BaSn3, (0001) film, about 8 Å thick, with Ge for the outermost Sn
functional: DFT (LDA)
remark: doubtful
work function φ: 3.07 eV

Sc2Ge in P4/nmm, (001) surface, 7.4 Å film
functional: vdW-DF3-opt2
work function φ: 3.53 eV

LaRuPdSi2 in I-4m2, (100) surface, 10.3 Å film
functional: DFT-r2SCAN
work function φ: 4.00 eV

hexagonal Cd₂Pr in P6/mmm, (101̄0) surface plane, slab thickness = 8.8 Å
functional: DFT-r2SCAN
work function φ: 4.17 eV

Sr2CaGa2Ge2 in Immm, (010) surface, 6.9 Å film
functional: DFT-PBEsol
work function φ: 3.35 eV

trigonal La₂Sr in P3̄m1, (101̄1) surface plane, slab thickness = 15.5 Å
functional: r2SCAN+D4
work function φ: 2.64 eV

YAuSi in P-6m2, (11-20) surface, 4.3 Å film
functional: DFT-HSE06
work function φ: 3.73 eV

BiCuCa, film, in (110) orientation,, thickness ≈ 9 Å
functional: MS0
work function φ: 3.18 eV

monoclinic Co₂La₃Ge₄ in C2/m, (0 1 0) surface plane, slab thickness = 6.2 Å
functional: DFT-HSE06
work function φ: 3.31 eV

monoclinic AgRhTe₄ in P2/m, (1 0 0) surface plane, slab thickness = 10.2 Å
functional: MVS
work function φ: 5.51 eV

rhombohedral W₃Ta₂ in R3̄m, (0001) surface plane, slab thickness = 13.9 Å
functional: DFT-PBEsol
work function φ: 4.08 eV

orthorhombic SnTi₃, (1 1 0) surface plane, slab thickness = 10.0 Å
functional: DFT-r2SCAN
work function φ: 4.59 eV

tetragonal AuPtLaSi₂ in P4/nmm, (1 0 0) surface plane, slab thickness = 6.5 Å
functional: DFT-PBEsol
work function φ: 4.11 eV

CrRh8, (100) film, about 8 Å thick ({110} on the underlying cubic axes), with Au for the outermost Rh
functional: DFT (LDA)
work function φ: 5.45 eV

tetragonal SnHf₈ in I4/mmm, (1 0 1) surface plane, slab thickness = 7.8 Å
functional: r2SCAN+SOC
work function φ: 3.55 eV

Hf₄MgN₅, film, in (001) orientation,, t_film ≈ 9 Å, surface ∥ parent {100}_cubic
functional: DFT-r2SCAN
work function φ: 1.69 eV

Ga₆FeY₂, film, in (111) orientation,, approximately 15 Å thick, indexed in the ordered unit cell, with Zn on the outermost Ga sites
functional: DFT-HSE06
remark: doubtful
work function φ: 3.74 eV

tetragonal Rh₂CeB₂C in I4/mmm, (1 0 0) surface plane, slab thickness = 3.8 Å
functional: BEEF-vdW
work function φ: 4.25 eV

tetragonal Pd₂PtHf in I4/mmm, (1 0 0) surface plane, slab thickness = 5.9 Å
functional: DFT-PBEsol
work function φ: 4.43 eV

rhombohedral NiMnSTe in R3m, two-dimensional crystal, 1-layer-thick film
functional: r2SCAN+rVV10
remark: doubtful
work function φ: 4.88 eV

orthorhombic TiNi in Pnma, (0 1 0) surface plane, slab thickness = 6.1 Å
functional: DFT (LDA)
work function φ: 4.11 eV

tetragonal MgCaBa₆ in I4/mmm, (1 0 0) surface plane, slab thickness = 6.4 Å
functional: DFT-HSE06
work function φ: 2.33 eV

tetragonal In₂MgSr₂ in P4/mbm, (1 0 0) surface plane, slab thickness = 7.9 Å
functional: HISS
work function φ: 2.63 eV

tetragonal AgAuZr₂ in P4mm, (1 1 0) surface plane, slab thickness = 9.8 Å
functional: DFT-HSE06
work function φ: 4.24 eV